We ran DFT-HSE06 on the C_Si defect near the polar-face SiO₂/4H-SiC interface (C-face (0001̄) 4H-SiC/a-SiO₂ interface 2, site 1.3 Å into the SiO₂, bonded to 4 O) (remark: one site in one model; includes a wider rearrangement of the stack; involves a charge that breaks a bond of the interface's own; this method missed its lab check) and found that its trap energy ET − EV for the 0/-2 transition, with EV of 4H-SiC is 2.52 eV, its (0/-2) level below EC of 4H-SiC is 0.61 eV, its defect level (0/-2) above EV of a-SiO₂ is 4.82 eV and its EC − Et (0/-2, a-SiO₂) is 2.65 eV.